Calculated properties

monoclinic PdGeS2Se (No. 12)
functional: DFT-LDA
hole mass (harmonic mean over directions): 1.336 m_e